Calculated properties

Within LDA, ScCu2InO4 [C2/m] is found to have an E_f of -2.01 eV atom⁻¹.
Within PBE, cubic Laves phase LaAl2 [Fd-3m] is found to have an E_f of -0.51 eV atom⁻¹. Experimentally, it has a formation enthalpy of -36.1 kcal/mol (298 K).
Within LAK, PdPBr [P2_12_12_1] (remark: doubtful: it includes the strain energy of another functional's geometry) is found to have an E_f of -0.24 eV atom⁻¹.
Within PBEsol+D3(BJ), ordered In0.5Ga0.5Se [P-3m1] (remark: doubtful: it includes the strain energy of another functional's geometry) is found to have an E_f of -0.43 eV atom⁻¹.
Within SevenNet-l3i5 (machine-learned potential), Hf3ZrV2Re6 [P3m1] is found to have an E_f of -0.41 eV atom⁻¹.
Within MACE-MPA-0+D3(BJ) (machine-learned potential), La2Y2Sc3AlO12 [P-4] is found to have an E_f of -3.63 eV atom⁻¹.
Within PBEsol, K6Au2Si5Ge3 [Pm] is found to have an E_f of -0.19 eV atom⁻¹.
Pd2BiSb [P-6m2] was studied in PBE, where its E_f equals -0.36 eV atom⁻¹.
Li4Cd2SnGeS8 [Pm] was studied in PET-OMAD-S (machine-learned potential), where its E_f equals -0.87 eV atom⁻¹.
Hf3Sb2S3 [P-62m] was studied in PBEsol, where its E_f equals -0.99 eV atom⁻¹.
Within PBE, a two-dimensional structure of ordered Hf0.5Zr0.5S2 [P2/m] (1L nanosheet) (remark: doubtful: it includes the strain energy of another functional's geometry) is found to have an E_f of -1.58 eV atom⁻¹.
Mg4Zn4Te5Se3 [Pm] was studied in PBE, where its E_f equals -0.74 eV atom⁻¹.